Simulation summary

Cs2In3 (I4/mmm) / DFT (r2SCAN) / stiffness coefficient c11: 48.2 GPa / stiffness coefficient c12: 0.0 GPa / stiffness coefficient c13: 8.9 GPa / stiffness coefficient c33: 26.9 GPa / stiffness coefficient c44: 9.9 GPa / stiffness coefficient c66: 8.9 GPa
Sr2Ag4In3Al (P-4m2) / DFT (r2SCAN) / stiffness coefficient c11: 69.8 GPa / stiffness coefficient c12: 39.8 GPa / stiffness coefficient c13: 54.1 GPa / stiffness coefficient c33: 77.6 GPa / stiffness coefficient c66: 19.4 GPa
FeIn2AlO6 (R3) / r²SCAN+U / stiffness coefficient c11: 360 GPa / stiffness coefficient c12: 164 GPa / stiffness coefficient c13: 109 GPa / stiffness coefficient c33: 255 GPa / stiffness coefficient c44: 83.4 GPa / stiffness coefficient c14: 14.6 GPa
monoclinic Hf₂TeS₆ (C2/m) / r²SCAN+rVV10 / stiffness coefficient c11: 47.7 GPa / stiffness coefficient c12: 18.9 GPa / stiffness coefficient c13: 40.5 GPa / stiffness coefficient c22: 133 GPa / stiffness coefficient c23: 18.0 GPa / stiffness coefficient c33: 61.6 GPa
tetragonal MgZr₂Pt₂ (P4/mbm) / DFT (r2SCAN) / stiffness coefficient c11: 185 GPa / stiffness coefficient c12: 126 GPa / stiffness coefficient c13: 120 GPa / stiffness coefficient c33: 205 GPa / stiffness coefficient c44: 55.9 GPa / stiffness coefficient c66: 71.1 GPa
triclinic FeSn₂V₃(PO₄)₆ (P1) / r²SCAN+U / stiffness coefficient c45: -0.5 GPa / stiffness coefficient c46: 4.8 GPa / stiffness coefficient c56: 4.5 GPa
tetragonal NbPt₉Ga₂ (P4/mmm) / DFT (r2SCAN) / stiffness coefficient c11: 334 GPa / stiffness coefficient c12: 198 GPa / stiffness coefficient c13: 198 GPa / stiffness coefficient c33: 326 GPa / stiffness coefficient c44: 96.1 GPa / stiffness coefficient c66: 105 GPa
trigonal Cu₂Pt(NH₃)₂(CN)₆ (P3̄m1) / r²SCAN+rVV10 / stiffness coefficient c11: 30.6 GPa / stiffness coefficient c12: 25.2 GPa / stiffness coefficient c13: 13.1 GPa / stiffness coefficient c33: 20.4 GPa / stiffness coefficient c44: 6.1 GPa / stiffness coefficient c14: -3.7 GPa
monoclinic C₁₂H₁₇KO (P2₁) / r²SCAN+rVV10 (remark: elastically unstable) / stiffness coefficient c44: -0.6 GPa / stiffness coefficient c55: 4.2 GPa / stiffness coefficient c66: 6.0 GPa / stiffness coefficient c15: 0.1 GPa / stiffness coefficient c25: 1.0 GPa / stiffness coefficient c35: 2.3 GPa
La2Mo2O9 (P1) / DFT (r2SCAN) / stiffness coefficient c44: 23.7 GPa / stiffness coefficient c55: 17.0 GPa / stiffness coefficient c66: 29.4 GPa / stiffness coefficient c14: 0.5 GPa / stiffness coefficient c15: -26.2 GPa / stiffness coefficient c16: 13.6 GPa
Mg2Hf2Ti (I4/mmm) / DFT (r2SCAN) / stiffness coefficient c11: 162 GPa / stiffness coefficient c12: 23.2 GPa / stiffness coefficient c13: 41.8 GPa / stiffness coefficient c33: 109 GPa / stiffness coefficient c44: 58.9 GPa / stiffness coefficient c66: 22.4 GPa
Ir3In4 (R-3m) / DFT (r2SCAN) / stiffness coefficient c11: 246 GPa / stiffness coefficient c12: 132 GPa / stiffness coefficient c13: 108 GPa / stiffness coefficient c33: 247 GPa / stiffness coefficient c44: 51.9 GPa / stiffness coefficient c14: -5.6 GPa